DFT (PBEsol) gives monoclinic Sc3BN4 (Pm) a formation energy of -1.40 eV per atom.
vdW-DF-cx gives Sb2Se2Te (R3m) (remark: doubtful: it includes the strain energy of another functional's geometry) a formation energy of -0.24 eV per atom.
MACE-MPA-0 (machine-learned potential) gives trigonal SiSbI (P3m1) (remark: doubtful: it includes the strain energy of another functional's geometry) a formation energy of 0.11 eV per atom.
PBE+D3(BJ) predicts that monoclinic HfNbSn2S8 (Cm) has a formation energy of -0.90 eV per atom.
DFT (r2SCAN) predicts that cubic V4FeS8 (F-43m) (remark: doubtful: it includes the strain energy of another functional's geometry) has a formation energy of -1.01 eV per atom.
DFT (PBE) gives rhombohedral Mg2Er3Cr13 (R-3m) a formation energy of 0.34 eV per atom.
DFT (r2SCAN) gives AgNi2Al3 (P2/m) a formation energy of -0.36 eV per atom.
PET-OMat-S+D3(BJ) (machine-learned potential) gives tetragonal CsPbI2Br (P4/mmm) a formation energy of -1.35 eV per atom.